## Co3RuSi8 [Pm-3m]
PET-OMat-S (machine-learned potential) results
compression modulus: 173 GPa

## monoclinic GeSi₂N₄ [P2₁/m]
PET-MAD-S 1.6+D3(BJ) (machine-learned potential) results
atomic volume: 10.9 Å³/atom

## Li2AuAlAs2 [R3m], neutral Au-on-Al antisite, 24-atom cell, from the pure elements
r2SCAN results
remark: doubtful: it includes the strain energy of another functional's geometry
ΔE_f: 0.38 eV

## monoclinic Al₆Ga₂PAs₇ [Cm]
revPBE results
atomic volume: 23.7 Å³/atom

## rhombohedral SnSb₂Te₄ [R-3m], 2D sheet, 2-layer
vdW-DF2 results
E_vac − E_VBM: 4.87 eV

## cubic Mo₆PtAl [Pm-3]
PBE results
a: 4.984 Å

## cubic Ba₂ZrSnO₆ [Fm-3m], neutral antisite Sn on the Zr sublattice, 40 atoms per supercell, pure elements as reference
r2SCAN results
ΔE_f: 5.88 eV

## Cd3S2Te [C2/m]
PBEsol results
atomic volume: 22.3 Å³/atom

## AuAg, (11-20) thin film, t ≈ 7 Å, outermost Ag atoms replaced with Pt
PBEsol results
remark: doubtful
work function: 5.27 eV

## trigonal LuScGa₂O₆ [P-3m1]
MACE-MPA-0 (machine-learned potential) results
compression modulus: 168 GPa

## tetragonal Sc₂CN [P4/mmm], (110) slab, 4.6 Å thick film
PBE results
γ_surf: 1.21 J/m²

## CoPd3 [Pm-3m], (111) surface, 4.5 Å film
EAM (force field) results
γ_surf: 1.59 J/m²

## wurtzite AlAs [P63mc], neutral Al interstitial, 36-atom cell
PBEsol results
theoretical largest energy gap near the Fermi level: 0.788 eV
theoretical energy separation between the highest filled and lowest empty states: 0.000 eV
experiment: undoped AlAs (phase not stated): band gap = 2.2 eV (at 0 or 4 K)

## 6H-ZnS [P63mc]
PBEsol results
a: 3.785 Å
c-axis length: 18.57 Å
volumetric mass density: 4.214 g/cc
mean nearest-neighbor separation: 2.318 Å
shortest nearest-neighbor distance: 2.318 Å
experiment: a = 3.82, c = 18.72 Å (6H), density = 4.099 g/cm³ (6H)

## alpha-PbO2-type SnO2 [Pbcn], (100) surface, 4.8 Å film
PW91 results
remark: doubtful: it includes the strain energy of another functional's geometry
γ_surf: 1.57 J/m²

## Zn3Si2GeN6 [P31m], Ga substituting for Si, 1 in 6
PBE+D3 results
remark: doubtful
total magnetization of the cell: 0.295 μ_B
maximum spin magnetic moment on a single atom: 0.024 μ_B